First-principles data

An ordered monolayer of the phosphonic acid C18H39O3P (R-PO(OH)2 → RPO3H* + ½ H2, R = octadecyl) on clean ruthenium (0001) surface (1-molecule cell, 3.97 molecules/nm²) was studied in rev-vdW-DF2, where its number of gauche defects in the tails equals 0 per cell, its mean number of surface anchoring bonds equals 3 per molecule and its mean O_ads–Ru_surf bond length equals 2.25 angstrom.
Within rev-vdW-DF2, an ordered monolayer of the phosphonic acid C12H27O3P (R-PO(OH)2 → RPO3H* + ½ H2, R = dodecyl) on clean platinum (111) surface (1-molecule cell, 3.75 molecules/nm²) is found to have a number of gauche defects in the tails of 0 per cell, a mean number of surface anchoring bonds of 2 per molecule and a mean O_ads–Pt_surf bond length of 2.17 angstrom.
Within rev-vdW-DF2, an ordered monolayer of the alkyne C14H26 (Ge-H* + R-C≡CH → Ge-CH=CHR*, R = dodecyl) on Ge(111) surface whose outermost atoms are each bonded to one terminal H (1-molecule cell, 3.61 molecules/nm²) is found to have a number of gauche defects in the tails of 0 per cell, a mean number of surface anchoring bonds of 1 per molecule and an adsorbate–substrate bond distance r(C–Ge) of 1.96 angstrom.
An ordered monolayer of the phosphonic acid C6H6F9O3P (R-PO(OH)2 → RPO3H* + ½ H2, R = 1H,1H,2H,2H-perfluorohexyl) on bare TiN(100) (3.2 molecules per nm², 2 per cell) was studied in rev-vdW-DF2, where its number of gauche defects in the tails equals 0 per cell, its mean number of surface anchoring bonds equals 2 per molecule and its mean O_ads–Ti_surf bond length equals 2.09 angstrom.
Within rev-vdW-DF2, an ordered monolayer of the phosphonic acid C11H25O4P (R-PO(OH)2 → RPO3H* + H*, R = 11-hydroxyundecyl, H* on a surface anion) on adsorbate-free rutile-type SnO2(110) (2-molecule cell, 4.66 molecules/nm²) (remark: sensitive to the slab's thickness; not every molecule is bonded to the surface; a proton has passed between the heads, so the equation gives their average form) is found to have a number of gauche defects in the tails of 0 per cell, a mean number of surface anchoring bonds of 1 per molecule and a mean O_ads–Sn_surf bond length of 2.08 angstrom.
Within rev-vdW-DF2, an ordered monolayer of the thiol C11H25NS (R-SH → RS* + H*, R = 11-aminoundecyl, H* on a surface anion) on wurtzite ZnO, clean (10-10) surface (3-molecule cell, 4.47 molecules/nm²) is found to have a number of gauche defects in the tails of 0 per cell, a mean number of surface anchoring bonds of 1.33 per molecule and a mean S_ads–Zn_surf bond length of 2.32 angstrom.
Within rev-vdW-DF2, an ordered monolayer of the silanetriol C10H7F17O3Si (O-H* + R-Si(OH)3 → O-Si(OH)2R* + H2O, R = 1H,1H,2H,2H-perfluorodecyl) on hydroxylated monoclinic HfO2(001) surface carrying 7.6 bridging OH per nm² (2-molecule cell, 2.53 molecules/nm²) (remark: the silanes aren't cross-linked) is found to have a number of gauche defects in the tails of 0 per cell, a mean number of surface anchoring bonds of 2.5 per molecule, a mean Si_ads–O_surf bond length of 1.74 angstrom and a mean O_ads–Hf_surf bond length of 2.33 angstrom.